MgZnGeO4 [Imma] by DFT-PBEsol => density 5.250 g cm⁻³, average nearest-neighbor distance 1.872 angstrom, lattice parameter along the a axis 5.843 angstrom, unit-cell parameter b 5.905 angstrom, c 8.299 angstrom, avg. distance from Mg to its 6 NNs 2.070 angstrom
MgZrRh [P4/nmm], In substituting for Mg, 1 in 18 by DFT-HSE06 => ΔE_sub -0.21 eV
HoAsO4 [I4_1/amd], (110) slab, film 7.5 angstroms in thickness by DFT-PBEsol => CBM depth below vacuum 6.02 eV
V15Co [Cmmm], point defect Mn_V (site 2 of 7), x_Mn = 6.67% by DFT-PBEsol => DOS near E_F (about ±0.4 eV) 1.303 states/eV per atom
Mg2LaY2 [Cmcm], (001) slab, film 11.0 angstroms in thickness by DFT-HSE06 => DOS near E_F (about ±0.2 eV) 0.992 states/eV per atom
In3PAs2 [Cm], point defect Va_In^{0} (site 5 of 6), 36-atom host supercell by DFT-PBEsol (remark: doubtful: the moment doesn't fit the electron count, so bands are partly filled on this k-mesh) => M_tot per cell 0.894 Bohr magnetons, maximum atom-resolved spin moment 0.067 Bohr magnetons
ScTi2PtN [I4/mcm], point defect Va_Pt^{0}, 30-atom host supercell by DFT-r2SCAN => average outward relaxation of the first-neighbor shell around the defect -0.016 angstrom, max. displacement of host atoms 0.065 angstrom
LiAgCu4Ga2S8 [Amm2] by DFT-PBEsol => V/N 18.5 Å³ per atom
double perovskite Cs2NaFeCl6 [Fm-3m], point defect Cs_i^{0}, 30-atom host supercell by DFT-r2SCAN => M_tot per cell 14 Bohr magnetons, maximum atom-resolved spin moment 4.039 Bohr magnetons
Li2MnBr5 [Cm], point defect Ni_Mn, 1 out of 4 by DFT-r2SCAN => ΔE_sub 2.23 eV
EuHBr [P4/nmm] by HSE12 => calculated largest energy gap near the Fermi level 2.845 eV, calculated occupied-unoccupied gap 2.845 eV, maximum atom-resolved spin moment 6.841 Bohr magnetons
GeSbTe3 [R-3], 2D sheet, 1-layer-thick film by DFT (LDA) => E_vac − E_VBM 5.16 eV
In2PAs [Pca2_1], (110) slab, film 10.3 angstroms in thickness by HISS => calculated E_g 0.81 eV
Ag3Al [P-6m2] by PET-OMat-S (machine-learned potential) => V/N 17.3 Å³ per atom
Rb2LiDyBr6 [P4/mmm] by DFT-r2SCAN => maximum atom-resolved spin moment 4.798 Bohr magnetons
MgYPd [Pnma], (001) surface, 17.1 Å film by PET-MAD-S 1.6 (machine-learned potential) => surface energy γ 1.20 J m⁻²
fluorite-type PuH2, point defect Va_Pu^{0}, in the hydrogen-rich limit, using a cell of 24 atoms by DFT-PBEsol (remark: not the ground state) => defect formation energy 1.67 eV
Ag2Al [C2/c], (001) slab, film 11.5 angstroms in thickness by EAM (force field) => surface energy γ 0.96 J m⁻²
defect antifluorite Li6CoO4, point defect Mn_Li (site 2 of 2), x_Mn = 4.17% by DFT-r2SCAN => M_tot per cell 16 Bohr magnetons, maximum atom-resolved spin moment 3.595 Bohr magnetons
Mo3Ge2Si4 [I4/mmm], (110) slab, film 9.1 angstroms in thickness by DFT-HSE06 => calculated E_g 0.00 eV
TiPt7 [C2/m], point defect Mo_Ti, 1 out of 4 by mBEEF => DOS near E_F (about ±0.4 eV) 0.883 states/eV per atom
Ti2Te3 [R-3], point defect Te_Ti^{0} (7-fold site), in the tellurium-rich limit, using a cell of 30 atoms by MS0 (remark: doubtful: it includes the strain energy of another functional's geometry) => defect formation energy 1.80 eV
MoRu6Al5 [Immm], (001) slab, film 12.7 angstroms in thickness by HISS => E_vac − E_F 4.79 eV
LaN2 [C2/c], (010) surface, 6.1 Å film by DFT-HSE06 => E_vac − E_F 2.37 eV